## bare (100)-oriented copper surface, ordered monolayer of the thiol C12H23F3S (R-SH → RS* + ½ H2, R = 12,12,12-trifluorododecyl), molecules packed at 3.16 per nm², 1 to a cell
r2SCAN+rVV10 on rev-vdW-DF2 geometries results
remark: not checked against measurements; without the metal adatoms that real thiolates bind
reaction energy per molecule (from the uncoated surface and the gas, negative if favourable): -2.74 eV

## clean α-Al2O3(0001) surface, ordered monolayer of the thiol C11H24S (R-SH → RS* + H*, R = undecyl, H* on a surface anion), molecules packed at 3.41 per nm², 2 to a cell
r2SCAN+rVV10 on rev-vdW-DF2 geometries results
remark: not checked against measurements
reaction energy per molecule (from the uncoated surface and the gas, negative if favourable): -2.31 eV